DFT results

compound; space group; case; functional; average volume per atom [Å^3/atom]
Ru6NbTa; P4/mmm, No. 123; -1.6% biaxial strain parallel to (001); LDA; 14